BaSrAg$_4$Pd$_2$ [Amm2], 1/1 SL by DFT-PBEsol => formation energy from the elements -0.27 eV/atom
W$_4$Cr [R$\bar{3}$m] by MACE-MPA-0 (machine-learned potential) => formation energy from the elements 0.05 eV/atom
Rh$_3$Mg$_2$In [P4/mmm] by PET-OMat-S (machine-learned potential) => formation energy from the elements -0.47 eV/atom
VNiSi [P6$_3$/mmc] by PET-OMat-S (machine-learned potential) => formation energy from the elements -0.49 eV/atom